{"compound": "B2 YZn", "space_group": "Pm-3m", "method": "r²SCAN", "density of states within about 0.2 eV of the Fermi energy [states/eV per atom]": 0.904, "average Fermi velocity [10⁵ m/s]": 3.866, "isotropically averaged Drude plasma energy [eV]": 4.539, "direction-averaged resistivity scaling figure of merit (ρ_0λ) [10⁻¹⁶ Ω m²]": 11.16}
{"compound": "hcp Lu", "method": "r²SCAN", "density of states within about 0.2 eV of the Fermi energy [states/eV per atom]": 1.680, "average Fermi velocity [10⁵ m/s]": 2.966}
{"compound": "body-centered cubic K", "system": "at a pressure of 3 GPa", "method": "GGA-PBEsol", "density of states within about 0.2 eV of the Fermi energy [states/eV per atom]": 0.680, "average Fermi velocity [10⁵ m/s]": 7.906, "isotropically averaged Drude plasma energy [eV]": 4.754, "direction-averaged resistivity scaling figure of merit (ρ_0λ) [10⁻¹⁶ Ω m²]": 16.98, "experiment": "K (Im-3m) at ambient pressure: plasma energy 3.84 eV (300 K, extrapolated from infrared, Drude fit from infrared)"}
{"compound": "GaNb3", "space_group": "Pm-3n", "system": "in the unit cell of Mo3Ga", "method": "r²SCAN", "density of states within about 0.2 eV of the Fermi energy [states/eV per atom]": 1.107}
{"compound": "InRhLi2", "space_group": "F-43m", "method": "GGA-PBEsol", "density of states within about 0.2 eV of the Fermi energy [states/eV per atom]": 0.355, "average Fermi velocity [10⁵ m/s]": 7.508, "G_H [GPa]": 27.40, "aggregate Young's modulus Y (VRH) [GPa]": 73.73, "C11 [GPa]": 93.95, "C12 [GPa]": 72.17}
{"compound": "BiCs", "space_group": "P4/mmm", "method": "LDA", "density of states within about 0.2 eV of the Fermi energy [states/eV per atom]": 0.438, "average Fermi velocity [10⁵ m/s]": 8.689}
{"compound": "Nb3VN4", "space_group": "P-6m2", "system": "in the unit cell of VW3N4", "method": "r²SCAN", "density of states within about 0.2 eV of the Fermi energy [states/eV per atom]": 0.095}
{"compound": "BAlSb2", "space_group": "R3m", "method": "LDA", "density of states within about 0.2 eV of the Fermi energy [states/eV per atom]": 0.068}
{"compound": "FeB-type LaSi", "method": "LDA", "density of states within about 0.2 eV of the Fermi energy [states/eV per atom]": 0.820}
{"compound": "Ni3Mg2B", "space_group": "R-3m", "system": "in the unit cell of Mg2Ni3P", "method": "r²SCAN", "density of states within about 0.2 eV of the Fermi energy [states/eV per atom]": 0.490, "isotropically averaged Drude plasma energy [eV]": 3.725, "ab-plane unscreened plasma frequency [eV]": 2.953, "unscreened plasma frequency along c [eV]": 4.918, "direction-averaged resistivity scaling figure of merit (ρ_0λ) [10⁻¹⁶ Ω m²]": 14.93, "ρ_0λ within the basal plane [10⁻¹⁶ Ω m²]": 22.21}
{"compound": "hcp Mg", "space_group": "P6_3/mmc", "method": "PBE+rVV10L", "density of states within about 0.2 eV of the Fermi energy [states/eV per atom]": 0.430, "isotropically averaged Drude plasma energy [eV]": 7.714, "ab-plane unscreened plasma frequency [eV]": 7.559, "unscreened plasma frequency along c [eV]": 8.015, "direction-averaged resistivity scaling figure of merit (ρ_0λ) [10⁻¹⁶ Ω m²]": 9.586, "ρ_0λ within the basal plane [10⁻¹⁶ Ω m²]": 9.784}
{"compound": "OsO2", "space_group": "P4_2/mnm", "method": "r²SCAN", "density of states within about 0.2 eV of the Fermi energy [states/eV per atom]": 0.382}